Calculated properties

Ca$_2$Au$_2$Ga$_3$ (C2/m), 197Au Mössbauer spectrum; r2SCAN; quadrupole splitting (QS) at the Au site -1.02 mm/s; electric field gradient (EFG) V$_{zz}$ at gold nuclei -9.20 ×10²¹ V/m²; electric field gradient asymmetry η at the gold nucleus 0.54
La$_5$Ag$_4$Au (P4/mmm), 197Au Mössbauer spectrum; r2SCAN; quadrupole splitting (QS) at the Au site -0.33 mm/s; electric field gradient (EFG) V$_{zz}$ at gold nuclei -3.13 ×10²¹ V/m²; electric field gradient asymmetry η at the gold nucleus 0.00
La$_6$PtAu$_2$N (P2$_1$/c), 197Au Mössbauer spectrum; r2SCAN; quadrupole splitting (QS) at the Au site -1.85 mm/s; electric field gradient (EFG) V$_{zz}$ at gold nuclei -15.2 ×10²¹ V/m²; electric field gradient asymmetry η at the gold nucleus 0.96
SrIrIn$_5$ (P4/mmm), 193Ir Mössbauer spectrum; r2SCAN; quadrupole splitting (QS) at the Ir site 0.06 mm/s
RhIrPd (Pmmn), 193Ir Mössbauer spectrum; r2SCAN; quadrupole splitting (QS) at the Ir site -0.25 mm/s; electric field gradient (EFG) V$_{zz}$ at iridium nuclei -1.63 ×10²¹ V/m²; electric field gradient asymmetry η at the iridium nucleus 0.00
Zr4Co3Ir (Pmmm), 193Ir Mössbauer spectrum; r2SCAN; quadrupole splitting (QS) at the Ir site 2.40 mm/s; electric field gradient (EFG) V$_{zz}$ at iridium nuclei 15.3 ×10²¹ V/m²; electric field gradient asymmetry η at the iridium nucleus 0.28
CoIrCuSi (F$\bar{4}$3m), 193Ir Mössbauer spectrum; r2SCAN; quadrupole splitting (QS) at the Ir site 0.13 mm/s; electric field gradient (EFG) V$_{zz}$ at iridium nuclei 0.85 ×10²¹ V/m²; electric field gradient asymmetry η at the iridium nucleus 0.00
NaAu(IO3)4 (P21/c), 197Au Mössbauer spectrum; r2SCAN; quadrupole splitting (QS) at the Au site 0.72 mm/s; electric field gradient (EFG) V$_{zz}$ at gold nuclei 6.73 ×10²¹ V/m²; electric field gradient asymmetry η at the gold nucleus 0.09
AcIrF$_7$ (P2$_1$), 193Ir Mössbauer spectrum; r2SCAN; quadrupole splitting (QS) at the Ir site -6.82 mm/s; electric field gradient (EFG) V$_{zz}$ at iridium nuclei -44.2 ×10²¹ V/m²; electric field gradient asymmetry η at the iridium nucleus 0.01
LaIrIn$_4$Ga (P4/mmm), 193Ir Mössbauer spectrum; r2SCAN; quadrupole splitting (QS) at the Ir site 0.25 mm/s; electric field gradient (EFG) V$_{zz}$ at iridium nuclei 1.65 ×10²¹ V/m²; electric field gradient asymmetry η at the iridium nucleus 0.00
Nb12AuSn3 (Pmmm), 197Au Mössbauer spectrum; r2SCAN; quadrupole splitting (QS) at the Au site 0.54 mm/s; electric field gradient (EFG) V$_{zz}$ at gold nuclei 5.09 ×10²¹ V/m²; electric field gradient asymmetry η at the gold nucleus 0.14
La4Au2O (Cmce), 197Au Mössbauer spectrum; r2SCAN; quadrupole splitting (QS) at the Au site 3.54 mm/s; electric field gradient (EFG) V$_{zz}$ at gold nuclei 31.4 ×10²¹ V/m²; electric field gradient asymmetry η at the gold nucleus 0.63
La6Au2S (P21/c), 197Au Mössbauer spectrum; r2SCAN; quadrupole splitting (QS) at the Au site 2.62 mm/s; electric field gradient (EFG) V$_{zz}$ at gold nuclei 23.9 ×10²¹ V/m²; electric field gradient asymmetry η at the gold nucleus 0.45
Li$_2$IrF$_6$ (P4$_2$/mnm), 193Ir Mössbauer spectrum; r2SCAN; quadrupole splitting (QS) at the Ir site -6.58 mm/s; electric field gradient (EFG) V$_{zz}$ at iridium nuclei -42.5 ×10²¹ V/m²; electric field gradient asymmetry η at the iridium nucleus 0.14
Sc$_2$IrSi$_2$ (C2/m), 193Ir Mössbauer spectrum; r2SCAN; quadrupole splitting (QS) at the Ir site 2.10 mm/s; electric field gradient (EFG) V$_{zz}$ at iridium nuclei 12.8 ×10²¹ V/m²; electric field gradient asymmetry η at the iridium nucleus 0.62
ScPd2Au (P4/mmm), 197Au Mössbauer spectrum; r2SCAN; quadrupole splitting (QS) at the Au site -1.30 mm/s; electric field gradient (EFG) V$_{zz}$ at gold nuclei -12.3 ×10²¹ V/m²; electric field gradient asymmetry η at the gold nucleus 0.00